Computed values

We ran r2SCAN+rVV10 on Sr2Pt3AuBi4 (space group P-4m2, No. 115) and found that its states at the Fermi level is 0.37 per eV per atom. We ran r2SCAN+U on Ba2CuRuO6 (space group I4/mmm, No. 139) and found that its states at the Fermi level is 0.51 per eV per atom. We ran r2SCAN on CrIrBe4 (space group F-43m, No. 216) and found that its states at the Fermi level is 0.16 per eV per atom. We ran r2SCAN on YAuZn2 (space group Cmcm) and found that its states at the Fermi level is 0.59 per eV per atom.